Calculations on ZrIrPdAl intermetallic (F-43m, No. 216) with r2SCAN+D3(BJ)-ATM yield a formation energy per atom of -0.91 eV/atom. With r2SCAN, we obtain for ordered Al0.5In0.375Ga0.125 (P4/mmm, No. 123) a formation energy per atom of 0.19 eV/atom. With r2SCAN, we obtain for the cadmium germanide Cd2Ge (Fm-3m, No. 225) a formation energy per atom of 0.09 eV/atom. With PBEsol, we obtain for BaSe2S (P-421m, No. 113) a formation energy per atom of -1.07 eV/atom. Calculations on the strontium potassium sulfide SrK2S2 (P-3m1, No. 164) with r2SCAN (remark: doubtful: it includes the strain energy of another functional's geometry) yield a formation energy per atom of -1.66 eV/atom. With MACE-MPA-0 (machine-learned potential), we obtain for Ca4BiTeSBr (I-4m2) a formation energy per atom of -1.58 eV/atom. With MS0, we obtain for Sc4As3Te (Cmmm, No. 65) (remark: doubtful: it includes the strain energy of another functional's geometry) a formation energy per atom of -1.42 eV/atom. Calculations on Ba2HgIn intermetallic (Fm-3m, No. 225) with SCAN+rVV10 yield a formation energy per atom of -0.65 eV/atom. With PBEsol+D3, we obtain for silver indium diselenide (R3m, No. 160) (remark: doubtful: it includes the strain energy of another functional's geometry) a formation energy per atom of -0.29 eV/atom. In experiments on AgInSe2 (I-42d), the formation enthalpy is -241.8 kJ/mol. With PET-MAD-S 1.6 (machine-learned potential), we obtain for TiTaWRu3 intermetallic (P3m1, No. 156) a formation energy per atom of -0.30 eV/atom. Calculations on Sb2GaN2As (P3m1, No. 156) with HSE06 yield a formation energy per atom of 0.49 eV/atom. With HSE06, we obtain for MgCu4In intermetallic (F-43m, No. 216) a formation energy per atom of -0.14 eV/atom. Calculations on the potassium sodium thallium chloride KNa2TlCl4 (P2/m, No. 10) with r2SCAN yield a formation energy per atom of -1.88 eV/atom. Calculations on CaGaAlS4 (P4/nbm) with BLYP yield a formation energy per atom of -1.33 eV/atom. Calculations on ordered PtTa0.75Nb0.25 (I4/mmm, No. 139) with HSE06 yield a formation energy per atom of -0.78 eV/atom. With SG4, we obtain for the scandium hafnium nitride Sc2HfN (Immm, No. 71) a formation energy per atom of -0.96 eV/atom. With PET-OMat-S (machine-learned potential), we obtain for In7P5Sb2 (R3m, No. 160) a formation energy per atom of -0.15 eV/atom. With HSE06, we obtain for Rh4Zn3Al (I4/mmm) a formation energy per atom of -0.78 eV/atom. Calculations on the lanthanum indium nitride LaInN (P4/nmm, No. 129) with MACE-MPA-0 (machine-learned potential) yield a formation energy per atom of -0.74 eV/atom. Calculations on Mg3ZrAu4 intermetallic (Im-3m, No. 229) with PBEsol yield a formation energy per atom of -0.53 eV/atom. With PBEsol, we obtain for CdAg2GeSeTe3 (Cm, No. 8) a formation energy per atom of -0.14 eV/atom. With PBEsol, we obtain for CdAu2SiTe4 (I-42m, No. 121) a formation energy per atom of -0.07 eV/atom. Calculations on Hf2SnS6 (P-3m1) with r2SCAN+rVV10 yield a formation energy per atom of -1.45 eV/atom. With MS2, we obtain for ordered WGe0.5Si0.5 (Fm-3m, No. 225) a formation energy per atom of 0.30 eV/atom.